DFT results

1. Rb4K2Fe2O5 (No. 12): r²SCAN+U ratio of bulk modulus to shear modulus 2.65, longitudinal wave speed cL 3.87 km s⁻¹, S-wave velocity VS 1.94 km s⁻¹, Debye sound velocity vD 2.17 km s⁻¹, Debye temperature 233 K, κ_min 0.56 W/m·K
2. Sc3S4 (C2/m): r²SCAN G 50.1 GPa, Young's modulus E 121 GPa, Poisson coefficient 0.21, density 3.10 g/cm^3, bulk modulus −V(∂P/∂V) 69.3 GPa, A^U 0.35